{"formula": "Na2Si3O7·H2O", "sg": "P2_1/c", "case": "Na 1s level, reference: sodium, in space group 229", "xc": "r²SCAN", "core-electron binding energy (CEBE) measured from the VB top [eV]": 1069.68, "core-level binding energy shift [eV]": -2.12, "initial-state shift [eV]": -5.14, "core-level shift due to final-state effects [eV]": 3.02}
{"formula": "Gd2Mo2O7", "sg": "I4_1/a", "case": "Mo 3d5/2 level", "xc": "r²SCAN+U", "core-electron binding energy (CEBE) measured from the VB top [eV]": 229.06}
{"formula": "BaCu2Si2O7", "sg": "Pnma", "case": "Ba 3d core level, reference: barium, in space group 229", "xc": "r²SCAN", "core-electron binding energy (CEBE) measured from the VB top [eV]": 779.17, "core-level binding energy shift [eV]": -1.33, "initial-state shift [eV]": -3.53, "core-level shift due to final-state effects [eV]": 2.20}
{"formula": "IGZO (ZnInGaO4)", "sg": "Cmcm", "case": "Ga 2p level, reference: gallium, in space group 64", "xc": "r²SCAN", "core-electron binding energy (CEBE) measured from the VB top [eV]": 1115.68, "core-level binding energy shift [eV]": -0.72, "initial-state shift [eV]": -2.76, "core-level shift due to final-state effects [eV]": 2.03}
{"formula": "La4Ga6O15", "sg": "Ima2", "case": "Ga 2p level, reference: gallium, in space group 64", "xc": "r²SCAN", "core-electron binding energy (CEBE) measured from the VB top [eV]": 1115.43, "core-level binding energy shift [eV]": -0.97, "initial-state shift [eV]": -3.06, "core-level shift due to final-state effects [eV]": 2.08}
{"formula": "C14H18Ag2I4N2", "sg": "P-1", "case": "N 1s level, reference: TiN, in space group 225", "xc": "r²SCAN", "core-electron binding energy (CEBE) measured from the VB top [eV]": 401.04, "core-level binding energy shift [eV]": 3.87, "initial-state shift [eV]": 2.04, "core-level shift due to final-state effects [eV]": 1.82}
{"formula": "VO2(M1)", "sg": "P21/c", "case": "V 2p3/2 core level", "xc": "HSE06", "core-electron binding energy (CEBE) measured from the VB top [eV]": 512.65}
{"formula": "palladium dinitrate (Pd(NO3)2)", "sg": "P2_1/c", "case": "Pd 3d5/2 level", "xc": "HSE06", "core-electron binding energy (CEBE) measured from the VB top [eV]": 334.44}
{"formula": "bismuth indate (BiInO3)", "sg": "Pna2_1", "case": "O 1s level", "xc": "HSE06", "core-electron binding energy (CEBE) measured from the VB top [eV]": 526.83}
{"formula": "dicalcium ruthenate (Ca2RuO4)", "sg": "Pbca", "case": "Ru 3d5/2 level", "xc": "HSE06", "core-electron binding energy (CEBE) measured from the VB top [eV]": 279.64}
{"formula": "chalcopyrite copper indium ditelluride", "case": "In 3d level, reference: indium, in space group 139", "xc": "r²SCAN", "core-electron binding energy (CEBE) measured from the VB top [eV]": 444.72, "core-level binding energy shift [eV]": 0.82, "initial-state shift [eV]": 0.36, "core-level shift due to final-state effects [eV]": 0.47}
{"formula": "La2MoO6", "sg": "I-42m", "case": "Mo 3d5/2 level", "xc": "HSE06", "core-electron binding energy (CEBE) measured from the VB top [eV]": 228.46}
{"formula": "rhombohedral BaTiO3", "sg": "R3m", "case": "O 1s core level", "xc": "HSE06", "core-electron binding energy (CEBE) measured from the VB top [eV]": 526.19}
{"formula": "InGaO3", "sg": "R-3", "case": "O 1s level, reference: IrO2, in space group 136", "xc": "r²SCAN", "core-electron binding energy (CEBE) measured from the VB top [eV]": 527.96, "core-level binding energy shift [eV]": -2.04, "initial-state shift [eV]": -3.52, "core-level shift due to final-state effects [eV]": 1.48}
{"formula": "LaTiNbO6", "sg": "C2", "case": "Nb 3d5/2 core level", "xc": "HSE06", "core-electron binding energy (CEBE) measured from the VB top [eV]": 202.75}
{"formula": "thortveitite-type In2Ge2O7", "sg": "C2/m", "case": "In 3d core level, reference: indium, in space group 139", "xc": "r²SCAN", "core-electron binding energy (CEBE) measured from the VB top [eV]": 442.59, "core-level binding energy shift [eV]": -1.31, "initial-state shift [eV]": -3.24, "core-level shift due to final-state effects [eV]": 1.93}
{"formula": "monoclinic arsenic(III) telluride", "case": "As 3d level, reference: arsenic, in space group 166", "xc": "r²SCAN", "core-electron binding energy (CEBE) measured from the VB top [eV]": 41.42, "core-level binding energy shift [eV]": -0.28, "initial-state shift [eV]": -0.22, "core-level shift due to final-state effects [eV]": -0.07}
{"formula": "cubic germanium monotelluride", "case": "Ge 3d5/2 level", "xc": "HSE06", "core-electron binding energy (CEBE) measured from the VB top [eV]": 29.45}
{"formula": "Al4CO4", "sg": "Cmc21", "case": "C 1s core level", "xc": "HSE06", "core-electron binding energy (CEBE) measured from the VB top [eV]": 278.86}
{"formula": "ferroelectric LN", "sg": "R3c", "case": "O 1s level, reference: IrO2, in space group 136", "xc": "r²SCAN", "core-electron binding energy (CEBE) measured from the VB top [eV]": 527.47, "core-level binding energy shift [eV]": -2.53, "initial-state shift [eV]": -3.86, "core-level shift due to final-state effects [eV]": 1.33}
{"formula": "Hf2Pd2AlSb", "sg": "I-42d", "case": "Sb 3d5/2 level", "xc": "HSE06", "core-electron binding energy (CEBE) measured from the VB top [eV]": 525.28}
{"formula": "cadmium tin diphosphide chalcopyrite", "case": "Sn 3d level, reference: white tin, in space group 141", "xc": "r²SCAN", "core-electron binding energy (CEBE) measured from the VB top [eV]": 485.55, "core-level binding energy shift [eV]": 0.65, "initial-state shift [eV]": -0.02, "core-level shift due to final-state effects [eV]": 0.67}
{"formula": "ordered Sc0.25Al0.75N", "sg": "Cm", "case": "Sc 2p level, reference: scandium, in space group 194", "xc": "r²SCAN", "core-electron binding energy (CEBE) measured from the VB top [eV]": 397.20, "core-level binding energy shift [eV]": -1.10, "initial-state shift [eV]": -3.37, "core-level shift due to final-state effects [eV]": 2.27}
{"formula": "tetragonal strontium molybdate(VI)", "case": "Mo 3d level, reference: molybdenum, in space group 229", "xc": "r²SCAN", "core-electron binding energy (CEBE) measured from the VB top [eV]": 229.66, "core-level binding energy shift [eV]": 1.76, "initial-state shift [eV]": -0.37, "core-level shift due to final-state effects [eV]": 2.13}